Computed values

| Crystal | Symmetry | Theory | Remark | Result |
|---|---|---|---|---|
| GdY2Fe9 | R3m | r²SCAN | doubtful: it includes the strain energy of another functional's geometry | E_form 0.05 eV atom⁻¹ |
| AuInTe2 | R3m | GGA-PBEsol | - | unit-cell parameter a 4.559 Å; unit-cell parameter c 21.93 Å; volumetric mass density 7.155 g cm⁻³; average nearest-neighbor distance ⟨d_NN⟩ 2.750 Å; shortest interatomic distance d_min 2.667 Å |